DFT results

formula, symmetry, functional, result
monoclinic Bi₂LaPSbY₃, "Pm, no. 6", r²SCAN+D3(BJ), average DOS within approximately ±0.4 eV of the Fermi level 0.152 states/eV per atom; energy relative to the composition-weighted average of La₄PSbBi₂ and Y₄PSbBi₂ in their P2/m forms 5.871 meV per atom
tetragonal copper germanide (Cu₃Ge), "I4/mmm, no. 139", SCAN+rVV10, ΔHf 0.0 eV/atom